Calculated properties

crystal & space group & theory & electrons per atom (filled shells, Pb 6s) & band centre from the valence band top (filled shells, Pb 6s) [eV] & electrons per atom (filled shells, Pb 6p) & electrons per atom (filled shells, Sb 5s) & band centre from the valence band top (filled shells, Sb 5s) [eV] & electrons per atom (filled shells, Sb 5p) \\
\hline
Pb6Sb6S17 & P21212 & r2SCAN & 2.0 & -7.09 & 1.5 & 1.8 & -8.46 & 2.4 \\